Calculated properties

With optB88-vdW, we obtain for Pt5Ni3Si8 (Pm, no. 6) a density of states N(E) averaged over approximately E_F ± 0.4 eV of 0.272 states/eV per atom. Calculations on a chromium dopant on a germanium site in Fe3Ge (Fm-3m, no. 225) (substitution level 1/8) with v2-sregTM (remark: doubtful) yield a density of states N(E) averaged over approximately E_F ± 0.4 eV of 0.877 states/eV per atom, a spin polarisation in the vicinity of the Fermi level of -31.73 %, a total magnetic moment per cell of 49.03 μB and a highest spin moment of any atom of 2.601 μB. With r2SCAN+SOC, we obtain for a neutral vacancy on the magnesium sublattice (12-fold site) in Ba2Mg17 (R-3m, no. 166) (periodic cell with 38 atoms) a density of states N(E) averaged over approximately E_F ± 0.4 eV of 0.501 states/eV per atom. With LDA, we obtain for ordered Cu2Sn0.5Ge0.5Te3 (Cm, no. 8) a density of states N(E) averaged over approximately E_F ± 0.4 eV of 0.243 states/eV per atom and a mixing energy relative to Cu2SnTe3 and Cu2GeTe3 in the Cm structure of 2.387 meV/atom. Calculations on UCu2As2 (P-3m1, no. 164) with PBEsol+SOC yield a density of states N(E) averaged over approximately E_F ± 0.4 eV of 0.954 states/eV per atom, a highest spin moment of any atom of 1.701 μB and a largest orbital moment magnitude on any atom of 2.279 μB. Calculations on In substituting for Si in Ta2Si (I4/mcm) (12.5% In) with r2SCAN+SOC yield a density of states N(E) averaged over approximately E_F ± 0.4 eV of 0.506 states/eV per atom. With r2SCAN, we obtain for a neutral Ag vacancy (site 3 of 3) in Pd2Ag5 (C2/m) (28-atom cell) a density of states N(E) averaged over approximately E_F ± 0.4 eV of 0.260 states/eV per atom. Calculations on Al substituting for In in SrIr2In2 (I4/mmm) (1 in 10) with r2SCAN+SOC yield a density of states N(E) averaged over approximately E_F ± 0.4 eV of 0.499 states/eV per atom. With PBEsol, we obtain for a cadmium dopant on a zinc site in AgCuZnGeTe4 (I-4, no. 82) (substitution level 1/5) a density of states N(E) averaged over approximately E_F ± 0.4 eV of 0.184 states/eV per atom. Calculations on TiMo3Se2Te6 (P3m1) with LDA yield a density of states N(E) averaged over approximately E_F ± 0.4 eV of 0.330 states/eV per atom. With v2-sregTM, we obtain for a neutral aluminum-on-copper antisite defect in PtNi2CuAl4 (Pmmm, no. 47) (periodic cell with 32 atoms) a density of states N(E) averaged over approximately E_F ± 0.4 eV of 0.293 states/eV per atom. With WC, we obtain for Cs2RuCl5Br (I4mm, no. 107) a density of states N(E) averaged over approximately E_F ± 0.4 eV of 0.456 states/eV per atom, a spin polarisation in the vicinity of the Fermi level of -90.88 % and a highest spin moment of any atom of 1.399 μB. With PBEsol, we obtain for RuCo7Ni4 (P3m1, no. 156) (remark: doubtful) a density of states N(E) averaged over approximately E_F ± 0.4 eV of 1.117 states/eV per atom and a spin polarisation in the vicinity of the Fermi level of -47.11 %. Calculations on a neutral native iron interstitial in Sr2Fe2OSe2F2 (I4/mmm, no. 139) (periodic cell with 36 atoms) with HSE06 yield a density of states N(E) averaged over approximately E_F ± 0.4 eV of 0.006 states/eV per atom, a total magnetic moment per cell of 34 μB and a highest spin moment of any atom of 3.486 μB. With PBEsol, we obtain for Al3NiPt (P3m1, no. 156) a density of states N(E) averaged over approximately E_F ± 0.4 eV of 0.236 states/eV per atom and a mixing energy relative to Al3Ni2 and Al3Pt2 in the P-3m1 structure of 12.88 meV/atom. Calculations on Ba2YAg3Bi4 (P-4m2, no. 115) with PBEsol yield a density of states N(E) averaged over approximately E_F ± 0.4 eV of 0.442 states/eV per atom.